a free-standing (001) film of 6 cation layers cut from antipolar orthorhombic (Pbca) ZrO2, indexed on a 10.1 × 5.3 × 5.1 Å cell, bare, doped with 1 Si for Zr per 53 Å² cell, dopants in the middle layers
functional: r2SCAN+rVV10
remark: not checked against measurements
dissolution energy of SiO2 (α-cristobalite) with formation of monoclinic ZrO2: 2.135 eV per Si
absolute value of the change in the vacuum potential jump on dopant incorporation: 0.26 eV

a free-standing (110) film of 6 cation layers cut from rutile (P42/mnm) GeO2, 2×1 cell, bare, doped with 1 Si for Ge per 36 Å² cell, dopants in the outermost cation layer
functional: r2SCAN on r2SCAN+rVV10 geometries
remark: not checked against measurements
solution energy (taking up α-cristobalite and giving off rutile GeO2): 0.814 eV per Si
ΔE_vac(doped) − ΔE_vac(undoped) with ΔE_vac taken as dopant-side face minus far face: 0.12 eV